{"compound": "AlGa₇N₈", "space_group": "P3m1, No. 156", "method": "WC", "theoretical smallest direct gap [eV]": 2.119}
{"compound": "AlB₃P₄", "space_group": "P4̄3m, No. 215", "method": "GFN1-xTB (tight binding)", "theoretical smallest direct gap [eV]": 0.507}
{"compound": "GaAlY₂O₆", "space_group": "R3, No. 146", "method": "HSE06@PBE", "theoretical smallest direct gap [eV]": 5.191}
{"compound": "PtZrS₄", "space_group": "P2/m, No. 10", "system": "+1.5% equibiaxial strain in (100), other strain components zero", "method": "vdW-DF2", "theoretical smallest direct gap [eV]": 0.978}
{"compound": "MoWS₄", "space_group": "P6̄m2, No. 187", "measured": "Mo0.5W0.5S2 (alloy, P63/mmc): smallest direct gap = 1.86 eV (300 K, A exciton transition energy, exciton binding not added)", "method": "B3PW91", "theoretical smallest direct gap [eV]": 2.595}
{"compound": "cubic BTO", "system": "-0.5% axial strain in the [110] direction", "measured": "unstrained BaTiO3 (Pm-3m): band gap = 3.41 eV (thermal gap from high-temperature equilibrium conductivity (above 600 C), conductivity minimum vs PO2)", "method": "PBE0", "theoretical smallest direct gap [eV]": 3.906}
{"compound": "TiHf₂SiO₈", "space_group": "I4̄m2, No. 119", "method": "DFT (PBEsol)", "theoretical smallest direct gap [eV]": 3.758}
{"compound": "Ga₂YSc₂N₅", "space_group": "R3m, No. 160", "method": "LAK", "theoretical smallest direct gap [eV]": 2.037}
{"compound": "Ti₂ZrBa₃O₉", "space_group": "Pmm2, No. 25", "method": "hybrid DFT (HSE06)", "theoretical smallest direct gap [eV]": 4.011}
{"compound": "CeOSe", "space_group": "F-43m", "system": "on the lattice of CeOS", "method": "hybrid DFT (HSE06)", "theoretical smallest direct gap [eV]": 2.472}
{"compound": "W4S7Te", "space_group": "Cm", "method": "HSE06@PBE", "theoretical smallest direct gap [eV]": 1.935}
{"compound": "cubic perovskite PZO", "system": "under 4 GPa pressure", "method": "SCAN", "theoretical smallest direct gap [eV]": 2.753}